Calculated properties

Formula  Space group  Case  Theory  Remark  Result  measured
PbSnHfRuO6  No. 216  -  PBEsol  doubtful  near-Fermi-level density of states (DOS, window half-width ≈ 0.2 eV) 0.317 states/eV per atom; maximum local spin moment 1.345 μ_B  -
Ti6AlSb  No. 187  external pressure of 7.5 GPa  PBEsol  -  near-Fermi-level density of states (DOS, window half-width ≈ 0.2 eV) 1.001 states/eV per atom  -
face-centered cubic Pd  -  external pressure of 20 GPa  LDA  -  near-Fermi-level density of states (DOS, window half-width ≈ 0.2 eV) 1.909 states/eV per atom; ⟨v_F⟩ 3.356 10⁵ m/s; isotropically averaged Drude plasma energy 8.283 eV; directionally averaged resistivity–mean free path product 3.714 10⁻¹⁶ Ω m²  Pd (Fm-3m) at ambient pressure: plasma energy 6.5 eV (crystalline, Drude range up to 0.16 eV, damping 0.16 eV, optical)
NiAg  No. 166  same cell size and shape as NiCu  r2SCAN  -  near-Fermi-level density of states (DOS, window half-width ≈ 0.2 eV) 0.652 states/eV per atom; ⟨v_F⟩ 4.399 10⁵ m/s; spin polarization near E_F -28.97 %; maximum local spin moment 0.154 μ_B  -
CuGaS2  No. 156  under biaxial strain of -3% in the (0001) plane  PBE  doubtful  near-Fermi-level density of states (DOS, window half-width ≈ 0.2 eV) 0.080 states/eV per atom  -
SnSi4CGe4  No. 8  -  PBEsol  -  near-Fermi-level density of states (DOS, window half-width ≈ 0.2 eV) 0.079 states/eV per atom  -
NbAlN2  No. 156  external pressure of 12 GPa  PBEsol  -  near-Fermi-level density of states (DOS, window half-width ≈ 0.2 eV) 0.446 states/eV per atom; ⟨v_F⟩ 3.151 10⁵ m/s  -
Pt3NiGeSi3  No. 6  -  r2SCAN  -  near-Fermi-level density of states (DOS, window half-width ≈ 0.2 eV) 0.259 states/eV per atom  -
La2NP  No. 166  under biaxial strain of +1% in the (0001) plane  PBEsol+D3(BJ)  doubtful  near-Fermi-level density of states (DOS, window half-width ≈ 0.2 eV) 0.108 states/eV per atom  -
WP  No. 187  external pressure of 2.5 GPa  optB86b-vdW  -  near-Fermi-level density of states (DOS, window half-width ≈ 0.2 eV) 0.382 states/eV per atom; ⟨v_F⟩ 6.779 10⁵ m/s  -
Fe3Pt2Ni  No. 123  -  LDA  not the ground state  near-Fermi-level density of states (DOS, window half-width ≈ 0.2 eV) 1.029 states/eV per atom; spin polarization near E_F -68.17 %; maximum local spin moment 2.873 μ_B  -
AlBSb2  No. 164  -  PBE+D3(BJ)  -  near-Fermi-level density of states (DOS, window half-width ≈ 0.2 eV) 0.390 states/eV per atom  -
AgInCuSn  Pm  +1.2% biaxial strain in the (001) plane  LDA  -  near-Fermi-level density of states (DOS, window half-width ≈ 0.2 eV) 0.335 states/eV per atom; strain energy per atom 1.488 meV/atom; mean in-plane stress σ_∥ (positive = tensile) 1.111 GPa  -
PtMoS2Te2  No. 156  -  LAK  -  near-Fermi-level density of states (DOS, window half-width ≈ 0.2 eV) 0.523 states/eV per atom  -
NiPb3P4  No. 121  under biaxial strain of +1% in the (100) plane  PBE  -  near-Fermi-level density of states (DOS, window half-width ≈ 0.2 eV) 0.296 states/eV per atom; strain energy per atom 1.073 meV/atom; mean in-plane stress σ_∥ (positive = tensile) 0.626 GPa  -
anti-NiAs-type NbN  -  +2.4% uniaxial deformation along [0001], cell otherwise fixed  PBEsol  -  near-Fermi-level density of states (DOS, window half-width ≈ 0.2 eV) 0.198 states/eV per atom; ⟨v_F⟩ 4.298 10⁵ m/s; strain energy per atom 11.61 meV/atom; applied uniaxial stress (σ > 0 for tension) 14.94 GPa  -
AuInS2  -  nanosheet, same cell size and shape as AuInSe2  PBE  doubtful  near-Fermi-level density of states (DOS, window half-width ≈ 0.2 eV) 0.141 states/eV per atom  -
LiFeP  No. 129  ε_[001] = -1.5%, uniaxial  rSCAN  -  near-Fermi-level density of states (DOS, window half-width ≈ 0.2 eV) 0.475 states/eV per atom  -
TiW2  No. 139  -  PBE  -  near-Fermi-level density of states (DOS, window half-width ≈ 0.2 eV) 0.982 states/eV per atom; ⟨v_F⟩ 4.227 10⁵ m/s; Hill shear modulus 58.36 GPa; aggregate Young's modulus Y (VRH) 160.4 GPa; stiffness matrix element C11 329.8 GPa; stiffness matrix element C12 160.0 GPa  -
TaNbW5Mo  No. 160  under biaxial strain of -0.8% in the (0001) plane  PBEsol  doubtful  near-Fermi-level density of states (DOS, window half-width ≈ 0.2 eV) 0.382 states/eV per atom  -
PdNiGe  No. 156  under biaxial strain of -0.8% in the (0001) plane  PBE  -  near-Fermi-level density of states (DOS, window half-width ≈ 0.2 eV) 0.468 states/eV per atom; strain energy per atom 0.544 meV/atom; mean in-plane stress σ_∥ (positive = tensile) -0.748 GPa  -
V6PN2  No. 149  -  PBE  -  near-Fermi-level density of states (DOS, window half-width ≈ 0.2 eV) 0.658 states/eV per atom  -
Ta2NbRu3  No. 123  -  PBE  -  near-Fermi-level density of states (DOS, window half-width ≈ 0.2 eV) 0.767 states/eV per atom  -
SnCdS2  P4/mmm  -  r2SCAN  -  near-Fermi-level density of states (DOS, window half-width ≈ 0.2 eV) 0.158 states/eV per atom; ⟨v_F⟩ 6.915 10⁵ m/s  -